Calculated properties

elementary step Cu(CH3CH(CH2)CH3)* → Cu* + CH3CH(CH2)CH3* on θ-CuAl2(101) with Al/Cu termination; rev-vdW-DF2 (remark: this method missed its lab check; a bond is so stretched that an adsorbate may be little more than its pieces; the surface itself rearranges; only an estimate, as no saddle converged; the top lies below the separated reactants or products); activation barrier from the adsorbed reactant: -0.01 eV
reaction SiN(CH3)2* → N(CH3)2* + Si* on Mo/Si-terminated tetragonal MoSi2(110); harmonic transition-state theory on r²SCAN+rVV10//rev-vdW-DF2 (remark: the same calculation in rev-vdW-DF2 missed its lab check on barriers); log10 of the forward rate constant in s⁻¹ (200 °C): 6.2; log10 of the forward rate constant in s⁻¹ (300 °C): 7.4; log10 of the forward rate constant in s⁻¹ (400 °C): 8.3; log10 of the backward rate constant in s⁻¹ (300 °C, per site at unit coverages): 6.2